gas-phase reaction [ZnBr2]2 → 2 ZnBr2
functional: ωB97M(2)//PBE0-D3(BJ)
remark: not checked against measurements
dissociation enthalpy at 298 K: 81.9 kJ mol⁻¹

clean (100) surface of TiN, C atom (in C3H9Si; bonded to 3 H and Si; one of 3 alike) of the adsorbed product of the step SiMe3(NMe2) → SiMe3* + NMe2*, at a coverage of 0.86/nm²
functional: r²SCAN+rVV10
remark: the product may have lower forms
shortest C–H bond: 1.09 Å
longest C-H bond distance: 1.10 Å
d_C-Si: 1.88 Å
height relative to the topmost heavy atom of the surface before adsorption: 2.9 Å

one nickel atom on an unsupported 1T-SnS2 monolayer with two sulfur vacancies, one on each side, at the closest possible distance, as adsorbed
functional: r²SCAN+rVV10
remark: this method missed its lab check
distance from the sheet's mid-plane: 0.68 Å

intermediate in the aqueous oxidation of the In-As bond of InCl2(H2O)-AsH2 (a cluster model of InAs) by H2O2, 3 further explicit waters, etchant at 1 mol/L, multistep oxidation; at this point: with the bond whole and no new group other than water on the metal after the oxidant has split
functional: B3LYP-D4/C-PCM
r(In–As_leaving): 2.689 Å

OH-terminated a-SiO2, 4.1 OH/nm², etch step (*O)SiF3 + HCl(g) → *OH + SiClF3(g) (HCl breaking the last Si-O back bond; once the site has reacted with 1 HF), starting geometry around one Si atom: Si-F bonds of 1.56, 1.57 and 1.57 Å, Si-O bond of 1.59 Å, in a cell of 1.45 nm²
functional: ωB97M-V//r²SCAN+rVV10 with a CCSD(T) cluster correction
remark: not checked against measurements; one patch of a glass that a learned potential made; one site of one small amorphous model; the surface is metastable, as it has a lower form
E_ads of the reactant prior to reaction (more negative = stronger binding): -0.27 eV
reaction energy from the separated reactants to the separated products: 0.55 eV
ΔE_rxn (separated reactants → adsorbed products, before desorption): 0.17 eV
product desorption energy: 0.38 eV

Cu [Fm-3m], Fe on Cu's site
functional: DFT-PBEsol
remark: this method missed its lab check
formation energy change ΔE_form for a -1.5% hydrostatic change in cell volume: 7 meV
formation energy change ΔE_form for a +1.5% hydrostatic change in cell volume: -7 meV
strain-induced change in formation energy, (111) biaxial strain of -2%: 8 meV
strain-induced change in formation energy, (111) biaxial strain of +2%: -15 meV
formation energy relative to the unstrained crystal at -1% strain under [100] uniaxial stress: 0 meV
formation energy relative to the unstrained crystal at +1% strain under [100] uniaxial stress: -2 meV

clean (10-10) surface of GaN, In atom (in CH3In; bonded to C, and to N and Ga of the surface) of reacted InMe3 (split into CH3In (on Ga and N), CH3 (on N) and CH3 (on Ga)), at a coverage of 1.01/nm²
functional: HSE06 ΔSCF on r²SCAN+rVV10 geometries
remark: not checked against measurements; other products may be lower
binding-energy shift ΔEB of the In 3d5/2 peak from In with 3 C neighbours in trimethylindium vapour: -0.62 eV

electron-impact ion-pair formation from gas-phase Sb(SiH3)2 producing Sb(SiH3)⁻ and SiH3⁺
functional: B2GP-PLYP-D3(BJ)//ωB97X-D3(BJ)
remark: not checked against measurements
0 K thermochemical threshold energy: 8.80 eV

reaction TaF* + H* → Ta* + HF* on N-terminated ε-TaN(10-11)
functional: harmonic transition-state theory on r²SCAN+rVV10//rev-vdW-DF2
remark: the same calculation in rev-vdW-DF2 missed its lab check on barriers; freeing the products takes more than this barrier; a reactant or product has no intact minimum
200 °C forward rate constant per site at unit coverages, log10(k/s⁻¹): -27.2
300 °C forward rate constant per site at unit coverages, log10(k/s⁻¹): -20.1
400 °C forward rate constant per site at unit coverages, log10(k/s⁻¹): -15.0

low-density amorphous InGaZnO4 (4.75 g/cm³), O atom (bonded to 1 Ga and 2 Zn; 2.74 Å from the defect) at an O vacancy holding one H (charge -1; as H on metal; the missing O was bonded to 1 In and 3 Zn; nearest metals Zn at 1.7 Å, In at 2.0 Å, Zn at 2.3 Å, Zn at 3.1 Å and Zn at 3.2 Å)
functional: DFT-r2SCAN
remark: not checked against measurements; a learned potential made the glass; it may ionize in a larger cell; metals trap two of the electrons, and in HSE06 such forms are almost never as stable as charge +1; without the cell's charged background, about 0.2 eV higher per unit of positive charge; with the core hole its sign may differ
O 1s binding energy shift in the initial-state approximation, relative to the O mean in the pristine film: 0.17 eV
initial-state ΔBE(O 1s) vs. the same atom without the defect: 0.39 eV

clean Si(001)-(2×1), reaction SnH4(g) → SnH3* + H* (dissociative adsorption) at the two atoms of one dimer (bare Ge and bare Ge), in-plane supercell area 2.36 nm²
functional: r²SCAN+rVV10
remark: this method missed its lab check on barriers
activation energy from the adsorbed state: 0.15 eV
transition state energy with respect to the isolated reactants: -0.46 eV
reverse barrier: 1.55 eV

the second transition state in the aqueous cleavage of the Si-H bond of Si(OSiH3)(SiH3)2-H (a cluster model of silicon's native oxide) by OH⁻, 3 further explicit waters, etchant at 1 mol/L, associative path; at this point: Si-H breaks and 2 H transfers
functional: B3LYP-D4/C-PCM
r(Si–H_leaving): 2.246 Å
imaginary-mode frequency νi (magnitude): 1246 1/cm

gaseous SbCl2(NHMe)⁺, doublet, cation of: dichloro(methylamido)antimony
functional: ωB97X-D3(BJ)
remark: the ion is at best metastable
zero-point vibrational energy: 1.495 eV

amorphous Ga2O3, O atom (bonded to 3 Ga; 2.75 Å from the defect) at an O vacancy holding one H (charge -1; as H on metal; the missing O was bonded to 3 Ga; nearest metals Ga at 1.6 Å, Ga at 1.9 Å, Ga at 2.4 Å, Ga at 3.2 Å and Ga at 3.5 Å)
functional: DFT-r2SCAN
remark: such values missed their lab check; a learned potential made the glass; metals trap two of the electrons, and in HSE06 such forms are almost never as stable as charge +1; the sign means little, as η is near 1
C_Q(¹⁷O): -3.22 MHz
electric field gradient asymmetry parameter: 0.96

elementary step Mo(H2O)(NH2)* → Mo(NH2)* + H2O* on the Mo/N termination of β-Mo2N(001)
functional: harmonic transition-state theory on rev-vdW-DF2
remark: this method missed its lab check on barriers; the saddle is mainly another motion than the bond's breaking
lg(k_fwd/s⁻¹) at 200 °C: 6.2
lg(k_fwd/s⁻¹) at 300 °C: 7.5
lg(k_fwd/s⁻¹) at 400 °C: 8.4
base-10 logarithm of the per-site reverse rate constant in s⁻¹ at 300 °C and unit coverages: 9.1

O_i in a-Ga-Zn-O (Ga:Zn = 1:1), at a site where it rests at charge 0 as a peroxide ion, with O bonded to Ga at 1.98 Å, Zn at 2.15 Å, and O bonded to Ga at 1.92 Å, Zn at 1.98 Å, Zn at 2.15 Å
functional: DFT-r2SCAN
remark: a learned potential made the glass; not checked against measurements, and a related check on crystals missed; a single hole may be bound too weakly; one site in one model
(−/0) charge transition level below the CBM: 1.00 eV
(2−/−) charge transition level below the CBM: 1.14 eV
(−/0) charge transition level above the VBM: 0.77 eV
(2−/−) charge transition level above the VBM: 0.62 eV